* WCrFe in Imma, orthorhombic: DFT-r2SCAN mean atomic volume 12.7 Å3/atom
* Rb$_2$(O$_2$)F$_6$ in P1, triclinic: r2SCAN shifted to the HSE06 gap photon energy hν at the 1 per micron onset of direct absorption 2.85 eV, theoretical blueshift of the absorption onset from the bandgap 0.00 eV, photon energy hν at the 10 per micron onset of direct absorption 2.89 eV, direct-transition absorption coefficient α(589 nm) 0.00 per μm, η$_{max}$ of an ideal 0.5 μm thick solar cell (direct transitions only) 6.4 %
* Mg$_2$TaMoO$_6$ in P2$_1$/m, monoclinic: r2SCAN+U bulk/shear modulus ratio 2.12, compressional wave velocity 6.83 km/s, transverse speed of sound 3.68 km/s, average sound speed v$_{avg}$ 4.10 km/s, θ$_D$ 551 K, minimum lattice thermal conductivity κ$_{min}$ 1.6 W m⁻¹ K⁻¹
* BaSrAg$_2$Se$_2$F$_2$ in P4mm, tetragonal: DFT-r2SCAN average Bader volume per Ag atom 19.9 Å3, average Bader volume per Ba atom 24.2 Å3, average Bader volume per Sr atom 17.9 Å3, average Bader volume per Se atom 29.8 Å3, average Bader volume per F atom 14.6 Å3
* K4ICl3 in Cmmm: r2SCAN+rVV10 theoretical E$_g$ 4.65 eV
* Y$_8$PtZn$_2$ in C2/m, monoclinic: DFT-r2SCAN NN Y–Zn separation 2.83 Å, NN Y–Pt separation 2.90 Å
* CsAuI$_2$Cl in I4/mmm, tetragonal: r2SCAN+rVV10 V$_{zz}$(Cs) -0.88 ×10²¹ V/m², asymmetry parameter of the electric field gradient at Cs 0.00, magnitude of the Cs quadrupole coupling constant 0.073 MHz, highest nuclear quadrupole resonance frequency of cesium 0.016 MHz, V$_{zz}$(I) 82.5 ×10²¹ V/m², asymmetry parameter of the electric field gradient at I 0.04
* AgBi2ScS5 in Cmc21: DFT-r2SCAN NN Ag–S separation 2.47 Å, NN Sc–S separation 2.52 Å, NN Bi–S separation 2.64 Å
* NiPd in Cmcm, orthorhombic: DFT-r2SCAN imaginary dielectric function ε$_2$ (interband only) at 3 eV 12, imaginary dielectric function ε$_2$ (interband only) at 5 eV 5.0
* LaY$_2$SnN in P4/mmm, tetragonal: DFT-r2SCAN V$_{zz}$(Sn) 7.72 ×10²¹ V/m², asymmetry parameter of the electric field gradient at Sn 0.00, V$_{zz}$(N) -1.41 ×10²¹ V/m², asymmetry parameter of the electric field gradient at N 0.00, magnitude of the N quadrupole coupling constant 0.699 MHz, highest nuclear quadrupole resonance frequency of nitrogen 0.524 MHz
* CrCoP$_2$ in Pmn2$_1$, orthorhombic: DFT-r2SCAN bulk modulus 153 GPa
* TlSrFe$_2$Cl$_8$ in C2/m, monoclinic: DFT-r2SCAN average spin moment per Fe atom including induced moments 4.49 μB